Simulation summary

When Lu13Ni2Al4 in Immm (no spin) is calculated with DFT (r2SCAN), the mass per unit volume is 8.81 g cm⁻³, the crystal binding energy relative to isolated atoms is 4.34 eV atom⁻¹ and the electronic density of states at the Fermi level N(EF) is 0.911 per eV per atom. When plumbous oxide (PbO) in I4/mmm is calculated with rev-vdW-DF2, the formation enthalpy is -1.14 eV atom⁻¹. In experiments on PbO (litharge (red), P4/nmm), the formation enthalpy is -219 kJ/mol (298.15 K).